Computed values

Q: What does mTASK give for a sheet of Al3B5N5P3 (Cm) (1L nanosheet)?
A: The hole effective mass (harmonic mean over directions) is 0.281 m_0.